Computed values

- melt-quenched amorphous InGaZnO4 (quench rate 3 K/ps), Ga atom (bonded to 4 O; 3.10 Å from the defect) at interstitial H (charge +1; as a hydroxyl; nearest metals Zn at 2.4 Å, In at 2.6 Å, In at 2.7 Å, Zn at 2.9 Å and Zn at 3.0 Å): r2SCAN meta-GGA (remark: not checked against measurements; a learned potential made the glass; without the cell's charged background, about 0.2 eV higher per unit of positive charge; with the core hole its sign may differ) initial-state chemical shift of the Ga 1s binding energy from its mean in the defect-free film 0.12 eV, initial-state contribution to the Ga 1s binding energy shift, referenced to the same atom with no defect present 0.12 eV